Calculated properties

| Formula | Space group | Case | Method | Remark | Result | observed |
|---|---|---|---|---|---|---|
| Pb₃CdS₂Se₂ | No. 166 | (11-20) surface, thickness t = 6.2 Å | HISS+SOC | - | theoretical direct gap E_g,dir 0.782 eV | - |
| MgCdZnSe₃ | No. 156 | (11-20) surface, thickness t = 6.2 Å | TASK | - | CBM depth below vacuum 2.63 eV | - |
| Ba₂MgO₃ | No. 15 | As dopant on an O site (As_O) (site 1 of 4), site fraction 1/12 | MACE-MPA-0 (machine-learned potential) | - | substitution energy E_sub 5.43 eV | - |
| TiMo₃Se₂Te₆ | No. 156 | neutral vacant Se site (Va_Se) (next to 3 Ti), vs. pure elements, 36 atoms/cell | LDA | doubtful: it includes the strain energy of another functional's geometry | defect formation enthalpy ΔH_f 1.21 eV | - |
| Mo₂Cr | No. 164 | (0001) surface, thickness t = 7.9 Å | GGA-PBEsol | - | density of states N(E) averaged over approximately E_F ± 0.2 eV 0.940 states/eV per atom | - |
| MgCu₂Zn₄ | No. 139 | - | GGA-PBEsol | without LO-TO splitting | top zone-centre optical mode 273 cm^-1 | - |
| Sc4Os7Ge6 | Im-3m | - | r²SCAN | - | a-axis length 8.137 Å | - |
| Ca2Nb2O7 | Fd-3m | - | PBE0 | - | theoretical width of the largest electronic gap close to E_F 3.794 eV; theoretical highest occupied to lowest unoccupied eigenvalue gap 3.794 eV | Ca2Nb2O7 (phase not stated): band gap = 4.3 eV (powder) |